Simulation summary

[r²SCAN+rVV10] InSn2Te2I (Cmcm), (010) surface: ionization potential = 4.11 eV
[r²SCAN+rVV10] KSr2LaGe2Se2S6(010) slab (P-1): ionization potential = 6.15 eV
[r²SCAN+rVV10] RhAsSe(100) slab (P213): ionization potential = 5.18 eV
[r²SCAN+rVV10] ScOF(0001) slab (R-3m): ionization potential = 7.84 eV